Computed values

1. potassium tetraoxorhenate(VII) (KReO₄) [No. 141]: DFT-r2SCAN magnetic moment 0.00 μB per atom
2. LiMn₁₀As₄Te₄ [No. 111]: DFT-r2SCAN density ρ 5.03 g/cm^3, energy above the lowest-energy combination of other phases 41 meV per atom, cohesive energy 3.37 eV/atom
3. Mo₂Re₂CN [No. 187]: DFT-r2SCAN density ρ 13.93 g/cm^3, energy above the lowest-energy combination of other phases 35 meV per atom, cohesive energy 6.68 eV/atom, electronic density of states at the Fermi level N(EF) 0.38 per eV per atom
4. Si2S [P63/mmc], (0001) surface: r2SCAN+rVV10 (remark: perhaps lowered by a distortion) surface energy γ 0.40 J/m^2